- Ni$_2$Sn$_3$ [P$\bar{3}$m1]: r2SCAN ρ$_{0λ}$ along c 8.646 10⁻¹⁶ Ω m²